{"formula": "Hf₅BN₄(001) surface", "sg": "I4/m", "xc": "r2SCAN", "surface energy σ [J/m^2]": 1.8}
{"formula": "InSe (0001) [P6₃/mmc] on an orthorhombic SiS₂ (100) substrate", "xc": "r2SCAN+rVV10 with HSE06 band edges", "valence band offset Ev(InSe) − Ev(SiS₂) [eV]": 1.22, "conduction band offset Ec(InSe) − Ec(SiS₂) [eV]": -1.53}
{"formula": "Er–Si (001) interface", "xc": "r2SCAN with HSE06 band edges", "remark": "4f levels left out", "n-type Schottky barrier height [eV]": 0.0251, "p-type Schottky barrier height [eV]": 1.09, "lab value": "Er on Si: Schottky barrier for electrons = 0.33 eV (lightly doped n-type, diode saturation current), Schottky barrier for holes = 0.68 eV (p-type Si, polycrystalline metal; C-V value slightly higher, I-V)"}
{"formula": "F-43m AlP(110) on R-3m KLaO2(10-14)", "xc": "r2SCAN+rVV10", "W_sep [J/m^2]": 0.958, "shortest interatomic distance across the interface [Å]": 1.77, "dipole-induced potential shift at the interface [eV]": 3.30}